First-principles data

| formula | symmetry | functional | result |
|---|---|---|---|
| tetragonal MnB<sub>2</sub>O<sub>4</sub> | I-4, tetragonal | PET-OMat, Reuss's bound at 300 K, on a structure that the potential relaxed and DFT didn't | Reuss-averaged bulk modulus B<sub>R</sub> at 300 K (ML potential) 159.2 GPa |
| K2SnGeF6 | Pm | r2SCAN+rVV10 | density ρ 3.50 g/cm³; energy relative to competing phases 51 meV/atom; cohesive energy per atom 4.14 eV atom⁻¹ |
| hexagonal RhNaGeO<sub>4</sub> | P-6, hexagonal | r2SCAN | cell volume per atom 10.1 A^3/atom |
| tetragonal CoCuBi<sub>4</sub>O<sub>8</sub> | P4cc, tetragonal | r2SCAN+U | density ρ 8.40 g/cm³; energy relative to competing phases 14 meV/atom |